Crystal	Space group	System	Method	Remark	Result
wurtzite AlN	-	indium interstitial migration, charge state +1	hybrid DFT (HSE06)	r2SCAN's barrier changed by +0.47 eV from the smaller supercell to the larger, so it may not be converged in the cell's size; r2SCAN's value in the smaller cell, where this and the later corrections are taken, differs from the larger cell's by 0.49 eV; this method missed its lab check	(0 0 1) in-plane migration barrier 0.57 eV
3C-CSi	-	chlorine interstitial migration, charge state +1	hybrid DFT (HSE06)	this method missed its lab check	Em (3D) 1.77 eV
rock-salt MgO	Fm-3m, cubic	antimony interstitial migration, charge state +5	hybrid DFT (HSE06)	1 of the search's elastic bands or relaxations gave no result, which could hide a lower path; In r2SCAN another form that isn't compact lies up to 0.5 eV below the one that the barrier counts from	Em (3D) 3.86 eV
zinc-blende TeZn	-	phosphorus interstitial migration, charge state -1	hybrid DFT (HSE06)	The final single points moved r2SCAN's barrier by -0.15 eV, so it depends on the k-points, or on which electronic state a run finds; this method missed its lab check	energy barrier E_mig for migration at least along [1 0 -1] 0.55 eV